First-principles data

With LDA, we obtain for triclinic Pd₄Te₃SeS₄ in No. 1 (remark: doubtful: the gap is so narrow that the bands may be inverted) a reciprocal of the direction-averaged inverse hole effective mass of 0.961 mₑ.
With PBEsol, we obtain for monoclinic InAl₂GaP₄ in No. 8 a reciprocal of the direction-averaged inverse hole effective mass of 0.322 mₑ.
With r2SCAN+D3(BJ), we obtain for alpha-platinum dioxide in No. 164 a reciprocal of the direction-averaged inverse hole effective mass of 2.329 mₑ.
Calculations on tetragonal Ba₂SrSnHf₄O₁₂ in No. 139 with r2SCAN yield a reciprocal of the direction-averaged inverse hole effective mass of 1.138 mₑ.
With PBE, we obtain for orthorhombic Ga₄AlP₅ in No. 44 a reciprocal of the direction-averaged inverse hole effective mass of 0.229 mₑ, a Voigt–Reuss–Hill shear modulus of 50.28 GPa, a Young's modulus (Voigt–Reuss–Hill average) of 124.1 GPa, a Poisson's ratio (Voigt–Reuss–Hill average) of 0.234 and a Vickers hardness (empirical model) of 7.593 GPa.
With PBE, we obtain for Ba2SrZr3O9 in P-3m1 (remark: doubtful) a reciprocal of the direction-averaged inverse hole effective mass of 1.248 mₑ.
With PBEsol, we obtain for GaLuIn2O6 in R3 (remark: doubtful) a reciprocal of the direction-averaged inverse hole effective mass of 2.086 mₑ.
Calculations on Cs9K3In2As6 in Pm with r2SCAN+D3(BJ)-ATM (remark: doubtful) yield a reciprocal of the direction-averaged inverse hole effective mass of 1.773 mₑ.
Calculations on rhombohedral La₂GaAlO₆ in No. 148 with LDA (remark: doubtful) yield a reciprocal of the direction-averaged inverse hole effective mass of 1.224 mₑ.
With rev-vdW-DF2, we obtain for rhombohedral SrCaCl₄ in No. 166 a reciprocal of the direction-averaged inverse hole effective mass of 1.039 mₑ.
With PBE+D3(BJ), we obtain for orthorhombic Na₂LiN₃O₆ in No. 44 (remark: doubtful) a reciprocal of the direction-averaged inverse hole effective mass of 4.193 mₑ.
With PBE, we obtain for monoclinic InGaAl₂O₆ in No. 8 (remark: doubtful) a reciprocal of the direction-averaged inverse hole effective mass of 3.580 mₑ.